First-principles data

At the RS-DDH+SOC level, triclinic GaAl<sub>5</sub>P<sub>5</sub>As in No. 1 shows a calculated band gap E<sub>g</sub> of 2.16 eV.
According to HLE16, triclinic SnC<sub>2</sub>N<sub>2</sub>Se<sub>2</sub> in No. 2 (on the lattice of SnC2N2S2) has a calculated band gap E<sub>g</sub> of 2.66 eV.
According to B3PW91, BeCu2GeS4 in C2 has a calculated band gap E<sub>g</sub> of 2.70 eV.
According to CAM-B3LYP, orthorhombic Se (selenium) in No. 20 has a calculated band gap E<sub>g</sub> of 4.34 eV. In experiments on Se (hexagonal tellurium structure), the band gap is 1.8 eV (298 K).
At the HSE06 level, InAlB2P4 in P3m1 (-1.5% biaxial strain in the (0001) plane) (remark: doubtful) shows a calculated band gap E<sub>g</sub> of 0.26 eV.
At the DD-RSH-CAM level, monoclinic Sn<sub>3</sub>Si<sub>2</sub>GeN<sub>8</sub> in No. 8 (at 10 GPa) shows a calculated band gap E<sub>g</sub> of 3.10 eV.
At the HSE06 level, monoclinic Al<sub>3</sub>Y<sub>2</sub>Si<sub>2</sub> in No. 12 (-3.6% biaxial strain in the (100) plane, other dimensions held) shows a calculated band gap E<sub>g</sub> of 0.00 eV.
At the HSE06 level, RbGeTe2 in I4/mcm shows a calculated band gap E<sub>g</sub> of 0.00 eV.
According to optPBE-vdW, rhombohedral Ni<sub>2</sub>PtGe<sub>4</sub> in No. 166 (-1.2% biaxial strain in the (0001) plane) has a calculated band gap E<sub>g</sub> of 0.00 eV.
At the HSE06+D3(BJ) level, trigonal Zr<sub>3</sub>TiS<sub>4</sub>Se<sub>4</sub> in No. 156 shows a calculated band gap E<sub>g</sub> of 0.94 eV.
According to HSE06, triclinic GaAl<sub>3</sub>Y<sub>4</sub>O<sub>12</sub> in No. 2 has a calculated band gap E<sub>g</sub> of 7.38 eV.
At the HSE06 level, trigonal MoW<sub>5</sub>N<sub>6</sub> in No. 156 (-2% biaxial strain in the (0001) plane) shows a calculated band gap E<sub>g</sub> of 0.00 eV.